Computed values

Task: estimate the rev-vdW-DF2 result for MoNbTe₄ (P-6m2, no. 187).
Answer: density of states within about 0.4 eV of the Fermi level 0.464 states/eV per atom

Q: What does DFT-LDA give for MoReSe₄ (Pmma, no. 51)?
A: The density of states within about 0.4 eV of the Fermi level is 0.380 states/eV per atom.